## Ti<sub>6</sub>CoGa<sub>2</sub> (No. 189)
r2SCAN+rVV10 results
energy of formation: -0.4 eV/atom

## GaAlAsSb (R3m)
PET-MAD-S 1.6 (machine-learned potential) results
energy of formation: -0.4 eV/atom

## Hf<sub>2</sub>S<sub>2</sub>TeSe (No. 44)
DFT-LDA results
remark: doubtful: it includes the strain energy of another functional's geometry
energy of formation: -1.3 eV/atom

## Na<sub>3</sub>Sr<sub>3</sub>Sb<sub>2</sub>Bi (No. 189)
r2SCAN+D4 results
energy of formation: -1.0 eV/atom

## Al<sub>2</sub>In<sub>4</sub>PAs<sub>5</sub> (No. 1)
HSE06 hybrid DFT results
energy of formation: -0.4 eV/atom

## Li<sub>4</sub>Al<sub>3</sub>GaSe<sub>8</sub> (No. 119)
PET-MAD-S 1.6 (machine-learned potential) results
energy of formation: -1.2 eV/atom

## HgSnS (No. 156)
DFT (PBEsol) results
remark: doubtful: it relaxed to a cell whose proportions differ from the given one's by over 8%
energy of formation: -0.2 eV/atom

## Sc5Co4Ga (P4/mmm)
r2SCAN meta-GGA results
remark: doubtful: it includes the strain energy of another functional's geometry
energy of formation: -0.4 eV/atom

## MgZr4Cu (P4/mmm)
r2SCAN+D3(BJ)+SOC results
energy of formation: -0.1 eV/atom

## YZnGa<sub>3</sub> (No. 107)
DFT (PBEsol) results
energy of formation: -0.4 eV/atom

## NaLi<sub>5</sub>Te<sub>2</sub>F<sub>2</sub> (No. 139)
HSE06 hybrid DFT results
energy of formation: -1.8 eV/atom

## Sc2Ni3SnGe (Pm)
MACE-MPA-0 (machine-learned potential) results
energy of formation: -0.6 eV/atom